Simulation summary

cubic Sc3TlB in Pm-3m (r2SCAN structure) was studied in LAK, where its ρλ at constant λ equals 18.7 ×10⁻¹⁶ Ω m².

Within HSE, hexagonal Cu3P (r2SCAN structure) is found to have a ρλ along the a axis at constant λ of 81.5 ×10⁻¹⁶ Ω m², a resistivity–mean free path product for transport along c, constant-λ approximation of 91.7 ×10⁻¹⁶ Ω m² and a ρ×λ figure of merit (constant mean free path, from the isotropic average of the conductivity tensor) of 84.7 ×10⁻¹⁶ Ω m².